Calculated properties

| crystal | symmetry | system | method | hole effective mass (harmonic mean over directions) [m_0] |
|---|---|---|---|---|
| trigonal Hf2TiO6 | #164 | in the unit cell of Hf2ZrO6 | SCAN | 0.696 |